Computed values

[r²SCAN] ZnPd₃La₄ in Pmm2: partial DOS of La 5d states at EF per eV and La atom = 1.04, partial DOS of La 4f states at EF per eV and La atom = 0.099, partial DOS of Pd 4d states at EF per eV and Pd atom = 0.11, partial DOS of Zn 3d states at EF per eV and Zn atom = 0.011
[r²SCAN+rVV10] La₅AsS₄ in I4/mmm: partial DOS of La 5d states at EF per eV and La atom = 0.66, partial DOS of La 4f states at EF per eV and La atom = 0.16, partial DOS of As 4s states at EF per eV and As atom = 0.002, partial DOS of As 4p states at EF per eV and As atom = 0.079, partial DOS of S 3p states at EF per eV and S atom = 0.057
[r²SCAN] AlFe₁₄W in P4/mmm: partial DOS of W 5d states at EF per eV and W atom = 0.51, partial DOS of Fe 3d states at EF per eV and Fe atom = 0.45, partial DOS of Al 3p states at EF per eV and Al atom = 0.15
[r²SCAN] InAg₂SrS₄ in I4̄2m: partial DOS of Ag 4d states at EF per eV and Ag atom = 0.27, partial DOS of Sr 4d states at EF per eV and Sr atom = 0.045, partial DOS of In 5s states at EF per eV and In atom = 0.008, partial DOS of In 5p states at EF per eV and In atom = 0.034, partial DOS of S 3p states at EF per eV and S atom = 0.33
[r²SCAN] GaRu₅Sc₆ in Immm: partial DOS of Sc 3d states at EF per eV and Sc atom = 0.28, partial DOS of Ru 4d states at EF per eV and Ru atom = 0.25, partial DOS of Ga 4s states at EF per eV and Ga atom = 0.032, partial DOS of Ga 4p states at EF per eV and Ga atom = 0.34
[r²SCAN] CoNi2 in I41/amd: partial DOS of Co 3d states at EF per eV and Co atom = 0.95, partial DOS of Ni 3d states at EF per eV and Ni atom = 0.57
[r²SCAN+rVV10] AuSrBa in P3m1: partial DOS of Ba 5d states at EF per eV and Ba atom = 1.09, partial DOS of Sr 4d states at EF per eV and Sr atom = 0.89, partial DOS of Au 5d states at EF per eV and Au atom = 0.033
[r²SCAN] GaRhMg₄ in I4/mcm: partial DOS of Rh 4d states at EF per eV and Rh atom = 0.39, partial DOS of Ga 4s states at EF per eV and Ga atom = 0.039, partial DOS of Ga 4p states at EF per eV and Ga atom = 0.53
[r²SCAN] GdLiSi₂ in Pnma: partial DOS of Gd 5d states at EF per eV and Gd atom = 0.59, partial DOS of Gd 4f states at EF per eV and Gd atom = 0.034, partial DOS of Si 3p states at EF per eV and Si atom = 0.20
[r²SCAN] AuSr₂Si₃ in Fmmm: partial DOS of Sr 4d states at EF per eV and Sr atom = 0.14, partial DOS of Au 5d states at EF per eV and Au atom = 0.020, partial DOS of Si 3p states at EF per eV and Si atom = 0.10
[r²SCAN+rVV10] BiP in C2/m: partial DOS of Bi 6s states at EF per eV and Bi atom = 0.025, partial DOS of Bi 6p states at EF per eV and Bi atom = 0.33, partial DOS of P 3p states at EF per eV and P atom = 0.052
[r²SCAN] Pt₃Pd₃Rh₂ in Pmmm: partial DOS of Rh 4d states at EF per eV and Rh atom = 1.79, partial DOS of Pd 4d states at EF per eV and Pd atom = 0.99, partial DOS of Pt 5d states at EF per eV and Pt atom = 1.18
[r²SCAN] Zn₂Ir₂RuMgY₃ in Amm2: partial DOS of Y 4d states at EF per eV and Y atom = 0.39, partial DOS of Ru 4d states at EF per eV and Ru atom = 0.45, partial DOS of Ir 5d states at EF per eV and Ir atom = 0.23, partial DOS of Zn 3d states at EF per eV and Zn atom = 0.008
[r²SCAN+rVV10] PaCdI₂F₆ in Cmmm: partial DOS of Cd 4d states at EF per eV and Cd atom = 0.001, partial DOS of Pa 6d states at EF per eV and Pa atom = 0.00, partial DOS of Pa 5f states at EF per eV and Pa atom = 0.064, partial DOS of I 5p states at EF per eV and I atom = 0.23, partial DOS of F 2p states at EF per eV and F atom = 0.00
[r²SCAN] Au₂Pd₄La₂Ge in I4/mmm: partial DOS of La 5d states at EF per eV and La atom = 0.63, partial DOS of La 4f states at EF per eV and La atom = 0.071, partial DOS of Pd 4d states at EF per eV and Pd atom = 0.14, partial DOS of Au 5d states at EF per eV and Au atom = 0.065, partial DOS of Ge 4s states at EF per eV and Ge atom = 0.053, partial DOS of Ge 4p states at EF per eV and Ge atom = 0.22
[r²SCAN] YPd4ZnAl2 in R-3m: partial DOS of Y 4d states at EF per eV and Y atom = 0.90, partial DOS of Pd 4d states at EF per eV and Pd atom = 0.16, partial DOS of Zn 3d states at EF per eV and Zn atom = 0.010, partial DOS of Al 3p states at EF per eV and Al atom = 0.45
[r²SCAN] Ga₆Ir₇Zr₄ in Im3̄m: partial DOS of Zr 4d states at EF per eV and Zr atom = 0.83, partial DOS of Ir 5d states at EF per eV and Ir atom = 0.99, partial DOS of Ga 4s states at EF per eV and Ga atom = 0.013, partial DOS of Ga 4p states at EF per eV and Ga atom = 0.36
[r²SCAN] Zr2ZnN in Cmcm: partial DOS of Zr 4d states at EF per eV and Zr atom = 0.78, partial DOS of Zn 3d states at EF per eV and Zn atom = 0.021, partial DOS of N 2p states at EF per eV and N atom = 0.066
[r²SCAN] Rh₂Ti₆N in P2₁/c: partial DOS of Ti 3d states at EF per eV and Ti atom = 1.04, partial DOS of Rh 4d states at EF per eV and Rh atom = 0.25, partial DOS of N 2p states at EF per eV and N atom = 0.055
[r²SCAN] La2Pd4AgP3 in P-4m2: partial DOS of La 5d states at EF per eV and La atom = 0.45, partial DOS of La 4f states at EF per eV and La atom = 0.095, partial DOS of Pd 4d states at EF per eV and Pd atom = 0.32, partial DOS of Ag 4d states at EF per eV and Ag atom = 0.050, partial DOS of P 3p states at EF per eV and P atom = 0.44
[r²SCAN] Zn₅Cu₁₂Sr₂ in R3̄m: partial DOS of Sr 4d states at EF per eV and Sr atom = 0.69, partial DOS of Cu 3d states at EF per eV and Cu atom = 0.095, partial DOS of Zn 3d states at EF per eV and Zn atom = 0.010
[r²SCAN] Cu₄SrBaSi₂ in P6̄m2: partial DOS of Ba 5d states at EF per eV and Ba atom = 1.02, partial DOS of Sr 4d states at EF per eV and Sr atom = 0.55, partial DOS of Cu 3d states at EF per eV and Cu atom = 0.081, partial DOS of Si 3p states at EF per eV and Si atom = 0.33
[r²SCAN] Ca2IrZn2 in C2/m: partial DOS of Ca 3d states at EF per eV and Ca atom = 0.36, partial DOS of Ir 5d states at EF per eV and Ir atom = 0.36, partial DOS of Zn 3d states at EF per eV and Zn atom = 0.008
[r²SCAN] Nb₂ScYGe₂ in P4mm: partial DOS of Y 4d states at EF per eV and Y atom = 0.45, partial DOS of Sc 3d states at EF per eV and Sc atom = 0.50, partial DOS of Nb 4d states at EF per eV and Nb atom = 0.46, partial DOS of Ge 4s states at EF per eV and Ge atom = 0.006, partial DOS of Ge 4p states at EF per eV and Ge atom = 0.074
[r²SCAN] Ru₂Mg₃ in P4₁32: partial DOS of Ru 4d states at EF per eV and Ru atom = 0.58
[r²SCAN] MgCr2Pd8 in C2/m: partial DOS of Cr 3d states at EF per eV and Cr atom = 1.25, partial DOS of Pd 4d states at EF per eV and Pd atom = 0.62
[r²SCAN] InAuLaSr in F4̄3m: partial DOS of Sr 4d states at EF per eV and Sr atom = 0.39, partial DOS of La 5d states at EF per eV and La atom = 0.82, partial DOS of La 4f states at EF per eV and La atom = 0.14, partial DOS of Au 5d states at EF per eV and Au atom = 0.14, partial DOS of In 5s states at EF per eV and In atom = 0.026, partial DOS of In 5p states at EF per eV and In atom = 1.29
[r²SCAN] Zn₃Mg₃Sr in P6₃/m: partial DOS of Sr 4d states at EF per eV and Sr atom = 0.87, partial DOS of Zn 3d states at EF per eV and Zn atom = 0.006
[r²SCAN] Zn₄Rh₂Ni in I4/mmm: partial DOS of Ni 3d states at EF per eV and Ni atom = 0.17, partial DOS of Rh 4d states at EF per eV and Rh atom = 0.22, partial DOS of Zn 3d states at EF per eV and Zn atom = 0.008
[r²SCAN] GaNiMnCr in F4̄3m: partial DOS of Cr 3d states at EF per eV and Cr atom = 0.97, partial DOS of Mn 3d states at EF per eV and Mn atom = 0.25, partial DOS of Ni 3d states at EF per eV and Ni atom = 0.84, partial DOS of Ga 4s states at EF per eV and Ga atom = 0.022, partial DOS of Ga 4p states at EF per eV and Ga atom = 0.25
[r²SCAN] YBi2SbO8 in Cmmm: partial DOS of Y 4d states at EF per eV and Y atom = 0.033, partial DOS of Bi 6s states at EF per eV and Bi atom = 0.25, partial DOS of Bi 6p states at EF per eV and Bi atom = 0.009, partial DOS of Sb 5s states at EF per eV and Sb atom = 0.010, partial DOS of Sb 5p states at EF per eV and Sb atom = 0.033, partial DOS of O 2p states at EF per eV and O atom = 0.15
[r²SCAN] SnInMg₂Sr in I4mm: partial DOS of Sr 4d states at EF per eV and Sr atom = 0.23, partial DOS of In 5s states at EF per eV and In atom = 0.023, partial DOS of In 5p states at EF per eV and In atom = 0.56, partial DOS of Sn 5s states at EF per eV and Sn atom = 0.017, partial DOS of Sn 5p states at EF per eV and Sn atom = 0.20